Simulation summary

PBEsol predicts that the (110) LaHS2 surface in P21/m (10.1 Å slab) has an EA of 1.65 eV.
r²SCAN gives Au replacing Pt (next to 2 Co and 10 Pt) in CoPt5 in P-62m (substitution level 1/30) (remark: doubtful) a net spin magnetization integrated over the cell of 25.43 Bohr magnetons.